First-principles data

C6Cl4O2 [P21/c], (001) biaxial strain, ε = -0.75%
functional: GAM
remark: doubtful
mh* (harmonic average over directions): 3.048 m_0

TiHf3O8 [Cmmm]
functional: r2SCAN
remark: doubtful
mh* (harmonic average over directions): 0.689 m_0

SnPbS3 [Cmcm]
functional: PBEsol
mh* (harmonic average over directions): 0.473 m_0
polycrystalline shear modulus in the Voigt-Reuss-Hill approximation: 25.51 GPa
Young's modulus E in the Hill approximation: 65.55 GPa
Poisson's ratio (Hill): 0.285
polycrystalline longitudinal elastic wave velocity vl: 3.707 km s⁻¹

In3Y4BN8 [P3m1], at 10 GPa
functional: LAK
mh* (harmonic average over directions): 5.062 m_0

Cs2H2Te [C2/c], (010) biaxial strain, ε = +1%
functional: PBEsol
remark: doubtful
mh* (harmonic average over directions): 1.831 m_0

InNiF3 [Pm-3m]
functional: mBJ
mh* (harmonic average over directions): 1.560 m_0
highest spin moment of any atom: 1.840 Bohr magnetons

BeO [P42/mnm], -1% uniaxial strain along [100]
functional: PBEsol
mh* (harmonic average over directions): 1.206 m_0
energy relative to the unstrained structure: 0.674 meV per atom
uniaxial normal stress (compression negative): -2.605 GPa

CuLiRbAs [P21/m], (001) biaxial strain, ε = +3%
functional: PBEsol
mh* (harmonic average over directions): 0.852 m_0
energy relative to the unstrained structure: 6.398 meV per atom
average in-plane normal stress (+ tensile, − compressive): 1.340 GPa